{"formula": "NaHSn2O5", "sg": "Cm", "xc": "SevenNet-0 (machine-learned potential)", "bulk modulus [GPa]": 53}
{"formula": "Co2Ni5Al7", "sg": "P2/m", "xc": "MACE-MPA-0 (machine-learned potential)", "lowest Γ-point phonon frequency excluding acoustic modes (imaginary reported as negative) [cm^-1]": 101.8}